Simulation summary

revPBE predicts that Ca<sub>2</sub>MnO<sub>6</sub>Ti (P4/mmm, No. 123) (pressurized to 12 GPa) (remark: not the ground state) has a calculated band gap of 0.0 eV.